Computed values

Co9NbTaTi (space group P4mm, tetragonal) (-1% biaxial strain in the (001) plane) was studied in PBE, where its calculated electronic band gap equals 0.0 eV. Within PBEsol, Ga3As2Sb (space group I-4m2) is found to have a cell volume per atom of 25 Å³ per atom. ZrHfO4 (space group Cmmm) was studied in PBEsol, where its G_Hill equals 100.4 GPa, its polycrystalline Young's modulus (Hill) equals 261.4 GPa, its polycrystalline shear wave velocity equals 3.692 km s⁻¹ and its Debye temperature derived from elastic moduli equals 528.6 K. In4N3Sb (space group P3m1, trigonal) (at 2 GPa) was studied in LDA, where its N(E) within ~0.2 eV of E_F equals 0.245 states/eV per atom.